r²SCAN gives La2YGa (space group #63) a resistivity times mean free path along worst axis of 41.4 ×10⁻¹⁶ Ω m² and a spin polarisation of current of 23 %.
r²SCAN gives ScZr2ZnO (space group #123) a quadrupole coupling size (Zr) of 20.4 MHz, a highest NQR line (Zr) of 5.94 MHz, a field gradient Vzz (Zn) of -1.08 ×10²¹ V/m², a field gradient's asymmetry (Zn) of 0.00, a quadrupole coupling size (Zn) of 3.17 MHz and a highest NQR line (Zn) of 0.952 MHz.
r²SCAN gives Ta3V3C (space group #227) a permittivity at 633 nm (ε1) of 3.8 and a permittivity at 633 nm (ε2) of 34.
r2SCAN+rVV10 predicts that PtGeO4 (space group C2/m) has an energy of formation of -1.17 eV per atom.
r2SCAN+rVV10 gives BaAgAuGeSe4 (space group C2) a field gradient Vzz (Ge) of -2.00 ×10²¹ V/m², a field gradient's asymmetry (Ge) of 0.13, a quadrupole coupling size (Ge) of 9.46 MHz and a highest NQR line (Ge) of 1.57 MHz.
r²SCAN gives Y2NbRh5Ga2 (space group #127) an electrons per atom (filled shells, Y 4d) of 2.0, a band centre from the Fermi level (filled shells, Y 4d) of -2.82 eV, an electrons per atom (filled shells, Nb 4d) of 3.9, a band centre from the Fermi level (filled shells, Nb 4d) of -2.97 eV, an electrons per atom (filled shells, Rh 4d) of 8.3 and a band centre from the Fermi level (filled shells, Rh 4d) of -2.79 eV.
r²SCAN gives KBiTeO6 (space group #149) a mean Bader charge (K) of 0.90 e, a mean Bader charge (Bi) of 2.60 e, a mean Bader charge (Te) of 3.36 e and a mean Bader charge (O) of -1.14 e.
r2SCAN + spin-orbit coupling gives La3Mn2N5 (space group #71) a magnetic anisotropy constant of 1.33 MJ/m³ and a magnetic anisotropy energy of 0.61 meV per magnetic atom.
r²SCAN gives Mg2ZnAl2 (space group #127) a quadrupole coupling size (Zn) of 19.0 MHz, a highest NQR line (Zn) of 5.69 MHz, a field gradient Vzz (Al) of -0.68 ×10²¹ V/m², a field gradient's asymmetry (Al) of 0.21, a quadrupole coupling size (Al) of 2.40 MHz and a highest NQR line (Al) of 0.715 MHz.
r²SCAN gives Sc4Al3Si (space group Pmm2) an interband ε2 (3 eV) of 9.1 and an interband ε2 (5 eV) of 10.
r2SCAN+rVV10 gives K4Y3ScTe8 (space group R-3m) an energy above hull of 6 meV/atom, a cohesive energy of 4.18 eV/atom, a density of 4.51 g/cm³ and a formation energy with spin-orbit coupling of -1.607 eV/atom.
r²SCAN gives YPd3Au4 (space group #139) an energy of formation of -0.45 eV per atom.
r²SCAN predicts that Cu5AuZn4 (space group P4/mmm) has a width of hyperbolic range of 0.00 eV and a mean interband ε2 from 800 to 2500 nm of 21.
HSE06 gives lutetium hafnate (space group #12) a theoretical least direct gap of 5.98 eV, a theoretical band gap with spin-orbit coupling of 5.75 eV and a theoretical least direct gap with spin-orbit coupling of 5.94 eV.
r2SCAN+rVV10 predicts that Y4CuTe2Se (space group P2/m) has a resistivity times mean free path along worst axis of 38.5 ×10⁻¹⁶ Ω m².
r²SCAN gives Sc5Ni4Ge4Si2 (space group #71) an electrons per atom (filled shells, Ge 4p) of 3.2, a band centre from the Fermi level (filled shells, Ge 4p) of -3.39 eV, an electrons per atom (filled shells, Si 3p) of 3.2 and a band centre from the Fermi level (filled shells, Si 3p) of -3.32 eV.
r²SCAN gives Ca2Pt2In3 (space group #12) a shear modulus of 34.4 GPa, a Young's modulus of 89.9 GPa, a Poisson ratio of 0.31, a density of 8.50 g/cm³, a hydrostatic bulk modulus of 74.1 GPa and a universal anisotropy index of 0.74.
r2SCAN shifted to the HSE06 gap predicts that K4Pa3UN8 (space group #166) has an onset of direct absorption at 1 per μm of 3.12 eV, a theoretical onset above band gap of 0.06 eV, an onset of direct absorption at 10 per μm of 4.78 eV, a direct absorption at 589 nm of 0.00 per μm and an efficiency of an ideal solar cell 0.5 μm thick by direct absorption of 2.8 %.
r²SCAN predicts that Ca2Pt4Ge3P (space group #115) has a theoretical band gap of 0.00 eV.
r²SCAN gives MnNiCuGa (space group #216) a magnetisation of 0.90 T and a spin polarisation at Fermi level of 2 %.
r2SCAN+rVV10 gives RbTlNpTe3 (space group P21/m) a mean Bader charge (Rb) of 0.80 e, a mean Bader charge (Tl) of 0.25 e, a mean Bader charge (Np) of 1.66 e and a mean Bader charge (Te) of -0.90 e.
r²SCAN gives CaIrGa4 (space group #51) a theoretical band gap of 0.00 eV.
r2SCAN+rVV10 gives Cs3CeTh2Se6 (space group C2/m) a magnetisation of 0.049 T and a spin polarisation at Fermi level of 36 %.
r2SCAN+U gives quadruple perovskite BiMn7O12 (space group #12) an energy of formation of -1.92 eV per atom.